- MoReTe4 [C2/m, No. 12], ε_[010] = -1.2%, uniaxial: rev-vdW-DF2 density of states within about 0.4 eV of the Fermi level 0.386 states/eV per atom, uniaxial stress, positive in tension -1.101 GPa
- Ba2CdMnO4 [P4/mmm, No. 123]: optB86b-vdW+U density of states within about 0.4 eV of the Fermi level 0.096 states/eV per atom, largest spin moment on one atom 3.020 μB
- Ge2Au2Te5 [P-3m1], P-3m1 order with 29% unlike pairs: vdW-DF2 density of states within about 0.4 eV of the Fermi level 0.467 states/eV per atom
- Ge8Mo3Ti [Pm, No. 6], ε_[100] = -1%, uniaxial: DFT-PBE density of states within about 0.4 eV of the Fermi level 0.364 states/eV per atom
- GaO4V2 [Fd-3m, No. 227], (110) plane strained biaxially by -1%: DFT (LDA) density of states within about 0.4 eV of the Fermi level 0.656 states/eV per atom, energy relative to the unstrained cell 1.782 meV/atom, mean in-plane stress, positive in tension -2.748 GPa
- Ge2NiPt3Si2 [Pm, No. 6], under uniaxial strain of +2.4% in the [001] direction, other dimensions fixed: revPBE density of states within about 0.4 eV of the Fermi level 0.332 states/eV per atom, energy relative to the unstrained cell 5.657 meV/atom, uniaxial stress, positive in tension 4.490 GPa
- Co6Ge3Si3Zr [P-6m2, No. 187]: DFT-PBEsol density of states within about 0.4 eV of the Fermi level 0.670 states/eV per atom
- Mo3N6Nb2Zr [P3m1, No. 156]: DFT-PBE density of states within about 0.4 eV of the Fermi level 0.391 states/eV per atom
- N2TaTi [P-6, No. 174], at the lattice parameters of TaVN2: LAK density of states within about 0.4 eV of the Fermi level 0.327 states/eV per atom
- C2GeSi9 [P3m1, No. 156]: optB86b-vdW density of states within about 0.4 eV of the Fermi level 0.092 states/eV per atom
- ZnMnTe2 [Pmmm], +2.25% biaxial strain in the (010) plane: optB88-vdW density of states within about 0.4 eV of the Fermi level 0.251 states/eV per atom, largest spin moment on one atom 4.178 μB, energy relative to the unstrained cell 7.688 meV/atom, mean in-plane stress, positive in tension 2.158 GPa
- AgCs4H8In [Cmmm, No. 65]: WC (remark: doubtful) density of states within about 0.4 eV of the Fermi level 0.366 states/eV per atom
- Al2Ga3N6Sb [P3m1, No. 156]: DFT-r2SCAN density of states within about 0.4 eV of the Fermi level 0.191 states/eV per atom
- GeNi2Si [P2_1/m, No. 11]: DFT-r2SCAN density of states within about 0.4 eV of the Fermi level 0.265 states/eV per atom
- N3NbTi2 [C2/m, No. 12], +3.6% shear deformation between [010] and [100]: DFT (LDA) density of states within about 0.4 eV of the Fermi level 0.421 states/eV per atom, energy relative to the unstrained cell 7.405 meV/atom, shear stress 7.002 GPa
- Ta8C5 [R-3m]: WC density of states within about 0.4 eV of the Fermi level 0.426 states/eV per atom
- Mg14CuMnO16 [P4/mmm], -0.8% biaxial strain in the (001) plane: DFT-PBEsol density of states within about 0.4 eV of the Fermi level 0.111 states/eV per atom, spin polarisation near the Fermi level 44.92 %, largest spin moment on one atom 4.030 μB
- CoNi4Si10 [Immm, No. 71], ε_[001] = +3%, uniaxial: DFT-r2SCAN density of states within about 0.4 eV of the Fermi level 0.212 states/eV per atom
- C2Ge2Si3Ta [P3m1, No. 156]: rev-vdW-DF2 density of states within about 0.4 eV of the Fermi level 0.380 states/eV per atom
- Pt2S2SeTe [C2/m, No. 12], ε_[010] = +1%, uniaxial: rev-vdW-DF2 density of states within about 0.4 eV of the Fermi level 0.280 states/eV per atom, energy relative to the unstrained cell 0.763 meV/atom, uniaxial stress, positive in tension 1.166 GPa
- Ti8Al4CN3 [P2/m], +3% biaxial strain in the (001) plane: DFT-PBE (remark: doubtful: the average over energy may be far from the value at the Fermi level itself, and can even change the other way) density of states within about 0.4 eV of the Fermi level 0.459 states/eV per atom
- AsBi2ClLu2 [P3m1, No. 156]: optB88-vdW density of states within about 0.4 eV of the Fermi level 0.638 states/eV per atom
- thiospinel CuIr2S4, (001) plane strained biaxially by -3%: DFT-PBEsol (remark: doubtful) density of states within about 0.4 eV of the Fermi level 0.480 states/eV per atom
- GaSbBN3 [P3m1], on the lattice of GaAlBN3: r2SCAN+rVV10 density of states within about 0.4 eV of the Fermi level 0.104 states/eV per atom
- AsAuS [Pnma, No. 62]: DFT-PBE density of states within about 0.4 eV of the Fermi level 0.190 states/eV per atom
- MnCoNi2 [Pmmm], -0.5% uniaxial strain along [001]: DFT-PBEsol density of states within about 0.4 eV of the Fermi level 1.275 states/eV per atom, largest spin moment on one atom 2.719 μB, energy relative to the unstrained cell 0.258 meV/atom, uniaxial stress, positive in tension -1.485 GPa
- Ti2TaNb3N6 [Cm], -1.2% biaxial strain in the (100) plane: DFT-PBE (remark: doubtful: the average over energy may be far from the value at the Fermi level itself, and can even change the other way) density of states within about 0.4 eV of the Fermi level 0.434 states/eV per atom
- CoSiW [Amm2, No. 38], under uniaxial strain of +1.6% in the [010] direction, other dimensions fixed: rSCAN density of states within about 0.4 eV of the Fermi level 0.566 states/eV per atom
- SSeTa [P-6m2, No. 187]: AM05 (remark: doubtful) density of states within about 0.4 eV of the Fermi level 0.627 states/eV per atom
- MgO8Ti4 [R-3m, No. 166], (0001) plane strained biaxially by +0.8%: DFT-PBEsol density of states within about 0.4 eV of the Fermi level 0.332 states/eV per atom, energy relative to the unstrained cell 1.286 meV/atom, mean in-plane stress, positive in tension 2.588 GPa
- Y3ReB7 [Cmcm]: WC (remark: doubtful) density of states within about 0.4 eV of the Fermi level 0.275 states/eV per atom
- HfMo4N6Zr [P-3m1, No. 164]: DFT (LDA) density of states within about 0.4 eV of the Fermi level 0.347 states/eV per atom